Calculated properties

According to r²SCAN with HSE06 band edges, chromium monosilicide/silicon(110), with Ga segregation (remark: this method failed its lab check) has an n-SBH of 0.56 eV and a p-SBH of 0.56 eV.
According to DFT-r2SCAN, a largely disordered BeIr/a-HfO2 stack, with 4.5 interfacial O atoms per nm² (remark: a learned potential made the glass; this method failed its lab check) has an effective work function of 4.652 eV.
At the DFT-r2SCAN level, RhZn on amorphous ZrO2 (remark: a learned potential made the glass; this method failed a lab check: effective work function on HfO₂) shows an effective work function of 4.138 eV.
According to r²SCAN with hybrid band edges, a gallium nitride channel with an a-Zn0.6Hf0.4O1.4 dielectric (remark: a learned potential made the glass; this method failed a lab check: barrier for electrons) has a ΔEc (barrier for electrons) of 0.772 eV.
According to dielectric-dependent PBE0, amorphous Ti0.9Zr0.1O2 on GaP (remark: a learned potential made the glass; this method failed its lab check) has a calculated energy gap of the insulator of 4.836 eV.
At the r²SCAN+rVV10 with HSE06 band edges level, the HoNiSb(110) (F-43m)/potassium oxide (110) (Fm-3m) interface (remark: 4f levels left out) shows a valence-band offset (film minus the substrate) of 2.65 eV and a conduction-band offset (film minus the substrate) of -0.15 eV.
At the r²SCAN+rVV10 level, ruthenium aluminide (110) on top of aluminum fluoride (01−12) (remark: this method failed a lab check: a work of adhesion's change between two substrates) shows an interfacial work of separation of 0.42 J m⁻², a metal–substrate work of adhesion Wa (not exceeding 2σ_metal) of 0.42 J m⁻² and a contact angle of 148 degrees.
According to r²SCAN with HSE06 band edges, Os3Pt on amorphous HfO2 (remark: a learned potential made the glass; doubtful) has a p-SBH of 3.191 eV.